DFT results

According to DFT-HSE06, a Si dangling bond (backed by three Si, a model of the Pb1 centre) near the interface of SiO2 on Si(001) (model 2) (1.1 Å into the Si from interface 2, total charge 0, reaction: Si• + H2 → Si-H + H) (remark: one path at one site in one model; the released atom ends up bonded, not free; this method missed its lab check) has a forward activation energy of 1.02 eV, a backward barrier of 0.65 eV and a reaction energy, ΔE of 0.37 eV. At the DFT-r2SCAN level, a regular Si-N bond near the interface of Si3N4 on the polar faces of GaN (1.1 Å into the amorphous Si3N4 from interface 2, the N face, (000-1), of GaN against Si3N4, total charge 0, reaction: Si-N + H2 → Si-H + H-N) (remark: one path at one site in one model; the bonds that change differ from those named; not checked against measurements) shows a forward activation energy of 2.38 eV, a backward barrier of 2.24 eV and a reaction energy, ΔE of 0.14 eV. At the r2SCAN+rVV10 level, a vacant O site near the amorphous Al2O3/monolayer MoS2 interface (1.5 Å into the amorphous Al2O3 from interface 1, total charge +1, reaction: H in the O vacancy → the vacancy + H on a nearby anion) (remark: one path at one site in one model; not checked against measurements) shows a forward activation energy of 2.56 eV, a backward barrier of 1.29 eV and a reaction energy, ΔE of 1.27 eV. At the RPBE level, intact Zn–O bond near the amorphous HfO2/amorphous InGaZn4O7 interface (1.9 Å into the amorphous InGaZn4O7 from interface 2, total charge 0, reaction: among the atoms of Zn-O + HF, a step that breaks Zn-O, Zn-F, O-Hf, Hf-O and O-H and forms Zn-F, O-Hf, O-H and Hf-O) (remark: one path at one site in one model; a more direct path may be much lower; may include a change elsewhere in the stack; an end point may not be fully relaxed; not checked against measurements) shows a forward activation energy of 1.12 eV and a backward barrier of 0.74 eV. At the DFT-r2SCAN level, a regular Hf-O bond near the interface of amorphous HfO2 on amorphous InGa3Zn2O8 (3.0 Å into the amorphous HfO2 from interface 1, total charge 0, reaction: among the atoms of Hf-O + HF, a step that breaks O-Hf, O-H, O-Hf, O-Hf, Hf-O, Hf-O and Hf-F and forms Zn-O, O-Hf, O-Hf, O-Hf, O-Hf, O-Hf, O-H, Hf-F, Hf-O, Hf-F and Hf-O) (remark: one path at one site in one model; a more direct path may be much lower; may include a change elsewhere in the stack; more than one step, with one saddle converged; not checked against measurements) shows a forward activation energy of 1.07 eV and a backward barrier of 1.01 eV. At the RPBE level, a Si dangling bond (backed by two Si and one Ge) near the interface of SiO2 on Si0.75Ge0.25(110) strained to Si (0.8 Å into the Si0.75Ge0.25 from interface 2, total charge 0, reaction: Si• + H2 → Si-H + H) (remark: one path at one site in one model; the released atom ends up bonded, not free; the same calculation in HSE06 missed its lab check) shows a forward activation energy of 0.87 eV, a backward barrier of 0.26 eV and a reaction energy, ΔE of 0.61 eV. According to DFT-HSE06, an O vacancy in the interfacial region between Al2O3 and the Ga-terminated GaAs(001) substrate (0.1 Å into the amorphous Al2O3 from interface 1, the upper cation-terminated (001) face of GaAs against Al2O3, total charge 0, reaction: the O vacancy + H2 → 2 H on its cations) (remark: one path at one site in one model; not checked against measurements) has a forward activation energy of 0.30 eV, a backward barrier of 1.40 eV and a reaction energy, ΔE of -1.10 eV. At the DFT-HSE06 level, the •Ga≡N3 defect near the interface of SiO2 on polar-face GaN (0.7 Å into the GaN from interface 1, the Ga face, (0001), of GaN against SiO2, total charge 0, reaction: Ga• + H2 → Ga-H + H) (remark: one path at one site in one model; the released atom ends up bonded, not free; more than one step, with one saddle converged; the reactants have a lower arrangement; not checked against measurements) shows a forward activation energy of 0.72 eV. At the DFT-HSE06 level, an O vacancy defect near the interface of an amorphous SiO2 film with a β-Ga2O3(010) substrate (0.8 Å into the β-Ga2O3 from interface 1, total charge +1, reaction: H in the O vacancy → the vacancy + H on a nearby anion) (remark: one path at one site in one model; may include a change elsewhere in the stack; not checked against measurements) shows a forward activation energy of 1.74 eV. At the RPBE level, an O vacancy in the interfacial region between Al2O3 and the As-terminated In0.5Ga0.5As(001) substrate (1.0 Å into the amorphous Al2O3 from interface 1, the upper As-terminated (001) face of In0.5Ga0.5As against Al2O3, total charge 0, reaction: the O vacancy + H2 → 2 H on its cations) (remark: one path at one site in one model; not checked against measurements) shows a forward activation energy of 0.59 eV. At the DFT-HSE06 level, a Ge dangling bond (backed by two Si and one Ge) near the interface of SiO2 on relaxed Si0.5Ge0.5(001) (1.4 Å into the Si0.5Ge0.5 from interface 1, total charge 0, reaction: Ge• + H2 → Ge-H + H) (remark: one path at one site in one model; the released atom ends up bonded, not free; an end point may not be fully relaxed; this method missed its lab check) shows a forward activation energy of 1.36 eV, a backward barrier of 0.95 eV and a reaction energy, ΔE of 0.42 eV. At the RPBE level, oxygen vacancy (V_O) close to the interface between amorphous HfO2 and amorphous Al2O3 (1.9 Å into the amorphous Al2O3 from interface 1, total charge 0, reaction: the O vacancy + H2 → 2 H on its cations) (remark: one path at one site in one model; not checked against measurements) shows a forward activation energy of 0.82 eV, a backward barrier of 1.86 eV and a reaction energy, ΔE of -1.05 eV. At the DFT-HSE06 level, a Si dangling bond (backed by three Si, a model of the Pb1 centre) near the interface of Si4O5N2 on Si(001) (1.0 Å into the Si from interface 2, total charge 0, reaction: Si• + H2 → Si-H + H) (remark: one path at one site in one model; the released atom ends up bonded, not free; this method missed its lab check) shows a forward activation energy of 0.95 eV, a backward barrier of 0.53 eV and a reaction energy, ΔE of 0.42 eV. At the DFT-HSE06 level, an O vacancy near the interface of amorphous Al2O3 on amorphous InGaZn4O7 (2.1 Å into the amorphous Al2O3 from interface 2, total charge +2, reaction: H in the O vacancy + H on a nearby anion → the vacancy + H2) (remark: one path at one site in one model; not checked against measurements) shows a forward activation energy of 1.42 eV. At the r2SCAN+rVV10 level, a regular Hf-O bond near the interface of HfO2/nitrided SiO2 on Si(001) (1.1 Å into the amorphous SiO2 from interface 2, the first interface of SiO2 with HfO2, total charge 0, reaction: Hf-O + H2 → Hf-H + H-O) (remark: one path at one site in one model; the bonds that change differ from those named; an end point may not be fully relaxed; not checked against measurements) shows a forward activation energy of 2.55 eV, a backward barrier of 0.76 eV and a reaction energy, ΔE of 1.80 eV. According to HISS, unsaturated Si bond on an Si atom bonded to one Ge, one O and one Si near the interface of HfO2/SiO2 on Si0.5Ge0.5(001) with the in-plane lattice constant of Si (0.4 Å into the Si0.5Ge0.5 from interface 4, the lower (001) face of Si0.5Ge0.5 against SiO2, total charge +1, reaction: Si-H + H on an anion → bare Si + H2) (remark: one path at one site in one model; the reactants have a lower arrangement; the same calculation in HSE06 missed its lab check) has a forward activation energy of 1.06 eV and a reaction energy, ΔE of 0.28 eV.